Computed values

beta-Ge3N4 (space group P63/m), (0001) surface, 4.6 Å film / CHGNet 0.3.0+D3(BJ) (machine-learned potential) / surface energy: 1.66 J/m^2
arsenopyrite (iron arsenic sulfide), (010) facet, 11.2 Å thin film / DFT (PBE) (remark: doubtful: it includes the strain energy of another functional's geometry) / surface energy: 1.18 J/m^2
Ta2VC3 (space group C2/c), (010) surface, 13.9 Å film / SevenNet-0 (machine-learned potential) / surface energy: 2.66 J/m^2
CdSnTe2 (space group R-3m), (11-20) surface, 8.9 Å film / DFT (PBE) / surface energy: 0.16 J/m^2
Zr2CN (space group P4/mmm), (110) facet, 7.0 Å thin film / RPBE (remark: doubtful: it includes the strain energy of another functional's geometry) / surface energy: 1.25 J/m^2
B1 yttrium nitride, (110) facet, 6.9 Å thin film / DFT (PBEsol) / surface energy: 2.19 J/m^2
Al2Ga2Sr (space group C2/m), (010) facet, 4.4 Å thin film / DFT (PBEsol) / surface energy: 0.90 J/m^2
trigonal Te (space group P3121), (0001) surface, 8.0 Å film / LAK (remark: doubtful: it includes the strain energy of another functional's geometry) / surface energy: 0.60 J/m^2
NbP (space group I41md), (110) surface, 10.6 Å film / revPBE (remark: doubtful: it includes the strain energy of another functional's geometry) / surface energy: 2.02 J/m^2
Ni3Sn (space group P63/mmc), (0001) surface, 4.2 Å film / DFT (PBE) (remark: doubtful: it includes the strain energy of another functional's geometry) / surface energy: 1.48 J/m^2
W4Ti (space group Fmmm), (010) facet, 6.7 Å thin film / DFT (PBEsol) / surface energy: 3.36 J/m^2
MgGaScO4 (space group R3m), (11-20) facet, 8.3 Å thin film / PET-OMAD-S (machine-learned potential) / surface energy: 1.23 J/m^2
K3Cl2Br (space group Immm), (001) facet, 6.9 Å thin film / SevenNet-l3i5 (machine-learned potential) / surface energy: 0.28 J/m^2
ordered Mg0.5Zn0.5O (space group P-6m2), (11-20) facet, 7.0 Å thin film / DFT-LDA / surface energy: 1.51 J/m^2
Zn3Hg2SeTe4 (space group Imm2), (010) facet, 8.7 Å thin film / DFT-LDA / surface energy: 0.34 J/m^2
ZnWO4 (space group P2/c), (010) surface, 11.6 Å film / SevenNet-l3i5 (machine-learned potential) / surface energy: 0.32 J/m^2
BiCuSCl2 (space group Cmcm), (100) facet, 6.0 Å thin film / PBEsol+D3 (remark: doubtful: it includes the strain energy of another functional's geometry) / surface energy: 0.74 J/m^2
Zr3Mg (space group Pm-3m), (111) facet, 5.1 Å thin film / PW91 (remark: doubtful: it includes the strain energy of another functional's geometry) / surface energy: 1.42 J/m^2
PdTeSe (space group P3m1), (11-20) facet, 9.8 Å thin film / DFT (PBEsol) / surface energy: 0.77 J/m^2
MgGaInO4 (space group R3m), (11-20) facet, 8.3 Å thin film / DFT-LDA / surface energy: 1.42 J/m^2
W2MoSi6 (space group Fmmm), (110) surface, 7.8 Å film / DFT (PBE) (remark: doubtful: it includes the strain energy of another functional's geometry) / surface energy: 2.55 J/m^2
AlGa5N6 (space group P31m), (10-10) facet, 4.8 Å thin film / DFT (PBE) / surface energy: 1.74 J/m^2
B2 nickel monoaluminide (space group Pm-3m), (110) facet, 8.1 Å thin film / DFT (PBE) (remark: doubtful: it includes the strain energy of another functional's geometry) / surface energy: 1.70 J/m^2
ilmenite-type sodium bismuthate, (11-20) facet, 5.6 Å thin film / DFT (r2SCAN) / surface energy: 0.82 J/m^2
ReMoS2Te2 (space group Imm2), (110) facet, 15.1 Å thin film / DFT (r2SCAN) (remark: doubtful: it includes the strain energy of another functional's geometry) / surface energy: 0.44 J/m^2
AlSc5N6 (space group C2/m), (100) facet, 6.7 Å thin film / PW91 (remark: doubtful: it includes the strain energy of another functional's geometry) / surface energy: 1.06 J/m^2
ordered CdS0.5Se0.5 (space group R3m), (11-20) facet, 8.6 Å thin film / Stillinger-Weber (force field) / surface energy: 0.84 J/m^2
CoFe3 (space group Pmma), (100) facet, 4.0 Å thin film / DFT-LDA (remark: doubtful: it includes the strain energy of another functional's geometry) / surface energy: 3.24 J/m^2
NiCoGeSi (space group Pmn21), (010) facet, 16.0 Å thin film / MACE-MPA-0 (machine-learned potential) / surface energy: 1.68 J/m^2
B19 TiPt (space group Pmma), (001) surface, 19.3 Å film / DFT (PBE) (remark: doubtful: it includes the strain energy of another functional's geometry) / surface energy: 1.74 J/m^2
ordered Ta0.5Nb0.5N (space group P-6m2), (11-20) facet, 7.4 Å thin film / DFT (PBE) (remark: doubtful: it includes the strain energy of another functional's geometry) / surface energy: 2.60 J/m^2
zinc oxide, (10-10) facet, 5.7 Å thin film / DFT (PBEsol) (remark: doubtful: it includes the strain energy of another functional's geometry) / surface energy: 0.85 J/m^2